First-principles data

Task: estimate the optB86b-vdW result for Mg₂ZnTe₃ (Cc, no. 9).
Answer: mass per unit volume 4.28 g/cc and formation energy with respect to competing phases 12 meV/atom

Task: estimate the r2SCAN result for TaRu4Zn3 (P4/mmm) (no spin).
Answer: mass per unit volume 11.68 g/cc, atomisation energy per atom 4.84 eV atom⁻¹ and D(E_F) 1.013 per eV per atom

Q: What does r2SCAN give for α-PdSn₂?
A: The mass per unit volume is 8.72 g/cc, the formation energy with respect to competing phases is 7 meV/atom, the atomisation energy per atom is 3.87 eV atom⁻¹ and the D(E_F) is 0.34 per eV per atom.

Task: estimate the r2SCAN result for NiSO₄ (nickelous sulfate) (Cmcm, no. 63).
Answer: mass per unit volume 4.03 g/cc, formation energy with respect to competing phases -97 meV/atom and atomisation energy per atom 4.57 eV atom⁻¹
As measured, it has a density of 4.01 g/cm³ (orthorhombic, 298 K).

Q: What does r2SCAN+rVV10 give for CdTe (cadmium(II) telluride)?
A: The mass per unit volume is 5.76 g/cc and the atomisation energy per atom is 2.43 eV atom⁻¹.
As measured, CdTe (F-43m) has a density of 5.86 g/cm³ (cubic) and a cohesive energy of 99 kcal/mol.

Q: What does r2SCAN give for RbNa₃Li₁₂Ge₄O₁₆ (I4/m, no. 87)?
A: The mass per unit volume is 3.31 g/cc, the formation energy with respect to competing phases is -7 meV/atom and the atomisation energy per atom is 4.42 eV atom⁻¹.

Task: estimate the r2SCAN result for Tb₂Ni₁₂Ge₇ (P-6, no. 174).
Answer: mass per unit volume 8.97 g/cc, formation energy with respect to competing phases 10 meV/atom and D(E_F) 0.45 per eV per atom

Task: estimate the r2SCAN result for LaRh₂In₂ (P4/nmm, no. 129).
Answer: mass per unit volume 8.63 g/cc, formation energy with respect to competing phases 83 meV/atom, atomisation energy per atom 4.56 eV atom⁻¹ and D(E_F) 0.50 per eV per atom

Q: What does r2SCAN give for Cu₂CdO₄ (I4₁/a, no. 88)?
A: The mass per unit volume is 6.75 g/cc, the formation energy with respect to competing phases is -60 meV/atom and the atomisation energy per atom is 3.73 eV atom⁻¹.

Q: What does r2SCAN give for K₃AuSn₄ (Pmmn, no. 59)?
A: The mass per unit volume is 4.41 g/cc, the formation energy with respect to competing phases is -41 meV/atom and the atomisation energy per atom is 2.74 eV atom⁻¹.

Task: estimate the r2SCAN+rVV10 result for Au₂TlBi₂ (C2/m, no. 12).
Answer: mass per unit volume 12.56 g/cc, formation energy with respect to competing phases 6 meV/atom, atomisation energy per atom 3.03 eV atom⁻¹ and D(E_F) 0.25 per eV per atom

Task: estimate the r2SCAN result for TiVO4 (C2/m).
Answer: mass per unit volume 4.40 g/cc, formation energy with respect to competing phases 39 meV/atom and atomisation energy per atom 6.40 eV atom⁻¹

Task: estimate the r2SCAN+D4 result for AgHg₂O₂(NO₃) (Pnma, no. 62).
Answer: mass per unit volume 7.79 g/cc and formation energy with respect to competing phases -15 meV/atom

Q: What does r2SCAN give for ZnBe₂S₃ (Fdd2, no. 43)?
A: The mass per unit volume is 3.10 g/cc, the formation energy with respect to competing phases is 18 meV/atom and the atomisation energy per atom is 4.10 eV atom⁻¹.

Q: What does r2SCAN+rVV10 give for Rb₂AgVSe₄ (Fddd, no. 70)?
A: The mass per unit volume is 4.45 g/cc, the formation energy with respect to competing phases is -27 meV/atom and the atomisation energy per atom is 3.58 eV atom⁻¹.

Task: estimate the r2SCAN+rVV10 result for Fe₄Co₅ (I4/mmm, no. 139).
Answer: mass per unit volume 8.50 g/cc, formation energy with respect to competing phases -2 meV/atom, atomisation energy per atom 5.16 eV atom⁻¹ and D(E_F) 0.33 per eV per atom

Task: estimate the r2SCAN+rVV10 result for Ba₃Bi₂Se₆ (C2/m, no. 12).
Answer: mass per unit volume 6.08 g/cc, formation energy with respect to competing phases 60 meV/atom and atomisation energy per atom 4.02 eV atom⁻¹

Q: What does r2SCAN+U give for La3VO6 (Cmc21)?
A: The mass per unit volume is 5.85 g/cc and the formation energy with respect to competing phases is 64 meV/atom.

Q: What does r2SCAN+rVV10 give for SrPdBi₂ (P4/nmm, no. 129)?
A: The mass per unit volume is 9.00 g/cc, the formation energy with respect to competing phases is 32 meV/atom, the atomisation energy per atom is 3.50 eV atom⁻¹ and the D(E_F) is 0.52 per eV per atom.

Q: What does HSEsol give for Cs₇RaHg₄Ge₄Te₁₆ (F222, no. 22)?
A: The mass per unit volume is 6.13 g/cc and the formation energy with respect to competing phases is 37 meV/atom.

Task: estimate the r2SCAN+rVV10 result for Ga₄SiC₄ (P6₃mc, no. 186).
Answer: mass per unit volume 5.53 g/cc, formation energy with respect to competing phases 410 meV/atom and atomisation energy per atom 4.97 eV atom⁻¹

Q: What does r2SCAN+rVV10 give for Y₃Pd₄Ga₇ (C2/m, no. 12) (NSP calculation)?
A: The mass per unit volume is 7.81 g/cc, the atomisation energy per atom is 4.52 eV atom⁻¹ and the D(E_F) is 0.464 per eV per atom.

Q: What does r2SCAN give for Sc4Se3S (P-3m1)?
A: The mass per unit volume is 4.75 g/cc, the formation energy with respect to competing phases is 3 meV/atom, the atomisation energy per atom is 5.25 eV atom⁻¹ and the D(E_F) is 0.38 per eV per atom.

Q: What does revTPSS give for AlGe (P-1)?
A: The mass per unit volume is 3.99 g/cc and the D(E_F) is 0.04 per eV per atom.